Simulation summary

| formula | symmetry | method | computed smallest vertical QP gap minus fundamental QP gap (G₀W₀ without e–h interaction) [eV] |
|---|---|---|---|
| K3BiO4 | P-1 | G0W0@r2SCAN | 0.03 |
| Mg(ClO4)2 | P21/c | G0W0@r2SCAN | 0.02 |